Computed values

1. S substituting for Al at the Σ9 (221)[1-10] symmetric tilt grain boundary in CsCl-type NiAl, 1.35 solute atoms per nm²: DFT-PBEsol (remark: not checked against measurements; a lower structure may exist) segregation energy from the same sort of site in bulk NiAl (negative if bound) (most stable site) -1.45 eV